Cl_i defect in amorphous In-Ga-Zn oxide, cation ratio In:Ga:Zn = 1:1:2, at a site where it rests at charge -1 as a chloride ion, with Cl bonded to In at 2.59 Å, Zn at 2.71 Å, In at 2.90 Å, Fermi level at the conduction band minimum, against ½Cl2 by HISS (remark: a learned potential made the glass; not checked against measurements; one site in one model) => formation energy in charge state -1 -1.73 eV
SiOC(CH3)(CHC(CH3)(O)) on the (10-11) surface of ruthenium by rev-vdW-DF2 (remark: this method missed its lab check) => formation energy with CH4(g), H2O(g), SiH4(g) and H2(g) as reference species 1.38 eV
adsorbed SiCl2OH on silicon-terminated MoSi2(10-11) (hexagonal polymorph) by RPBE//rev-vdW-DF2 (remark: the same calculation in rev-vdW-DF2 missed its lab check) => formation energy with H2O(g), SiH4(g), HCl(g) and H2(g) as reference species -2.32 eV
CH2C(O)O on the (211) surface of rhodium by optB88-vdW//rev-vdW-DF2 (remark: the same calculation in rev-vdW-DF2 missed its lab check) => formation energy relative to CH4(g), H2O(g) and H2(g) 1.73 eV
Cp adsorbed on W(110) by optB88-vdW//rev-vdW-DF2 (remark: the same calculation in rev-vdW-DF2 missed its lab check) => E_form using CH4 gas and H2 gas as references 3.70 eV
O at an interstitial site in low-density amorphous InGaZnO4, ρ = 4.75 g cm⁻³, site with a peroxide configuration at q = 0, O–Ga and O–Zn bonds of 1.91 and 2.03 Å on one O and 1.89 and 2.20 Å on the other, respectively, EF at the CBM, referenced to ½O2 by HISS (remark: a learned potential made the glass; not checked against measurements, and a related check on crystals missed; one site in one model) => formation energy in charge state 0 0.91 eV, formation energy in charge state -2 -1.71 eV
Al(CH3)3Cl on the (110) surface of molybdenum by optB88-vdW//rev-vdW-DF2 (remark: the same calculation in rev-vdW-DF2 missed its lab check; a pose with a barely broken bond is lower; some starts fell apart, so it may be short-lived) => reaction energy to form it from solid aluminum and gaseous CH4, HCl and H2 -1.08 eV
acac adsorbed on Al/Rh-terminated RhAl(110), acac: acetylacetonate by RPBE//rev-vdW-DF2 (remark: the same calculation in rev-vdW-DF2 missed its lab check) => formation energy relative to CH4(g), H2O(g) and H2(g) 6.42 eV
OH on Ir(111) with 9.7 preadsorbed O atoms per nm², slab area 1.03 × 10⁻¹⁴ cm² per cell by optB88-vdW//rev-vdW-DF2 (remark: the same calculation in rev-vdW-DF2 missed its lab check on clean surfaces; the layer rearranges into a higher form than its reference, and a lower one may exist; the search may have missed a lower arrangement of the layer) => E_form using H2O gas and H2 gas as references 0.68 eV, change in E_ads with respect to the pristine surface (positive = less strongly bound) 0.50 eV
an O vacancy near the interface of SiO2 on Si(111), 1.0 Å into the amorphous SiO2 from interface 2, at a site bonded to 2 Si, Fermi level at the VBM of Si, against O2 molecules by HISS (remark: one site in one model; not checked against measurements) => defect formation energy in charge state +1 7.14 eV, defect formation energy in charge state 0 5.21 eV
interstitial O in amorphous Ga-Zn oxide (Ga:Zn = 1:2), at a site where it rests at charge 0 as a peroxide ion, with O bonded to Zn at 1.92 Å, Zn at 2.08 Å, and O bonded to Ga at 1.88 Å, Zn at 2.03 Å, Fermi level at the conduction band minimum, against ½O2 by HISS (remark: a learned potential made the glass; not checked against measurements, and a related check on crystals missed; a single hole may be bound too weakly; one site in one model) => formation energy in charge state -1 -0.59 eV
N_O in a-Ga2O3, site-averaged, EF at the CBM, relative to ½N2 and ½O2 by DFT-HSE06 (remark: a learned potential made the glass; not checked against measurements, and a related check on crystals missed) => formation energy in charge state +1 6.31 eV, formation energy in charge state -1 3.17 eV
SiBr2I adsorbed on Si-terminated ZrSi2(021) (axes c < a < b) by rev-vdW-DF2 (remark: this method missed its lab check) => formation energy with HBr(g), SiH4(g), HI(g) and H2(g) as reference species -3.60 eV
an O vacancy holding one H in amorphous In-Ga-Zn oxide (In:Ga:Zn = 4:1:1), mean over sites, Fermi level at the conduction band minimum, against ½O2 and ½H2 by DFT-HSE06 (remark: a learned potential made the glass; not checked against measurements) => formation energy in charge state +1 2.92 eV
Al(N(CH3)2)(iPr-amd) adsorbed on Al/Ni-terminated NiAl(110), iPr-amd: N,N'-diisopropylacetamidinate by RPBE//rev-vdW-DF2 (remark: the same calculation in rev-vdW-DF2 missed its lab check) => reaction energy to form it from solid aluminum and gaseous CH4, NH3 and H2 9.10 eV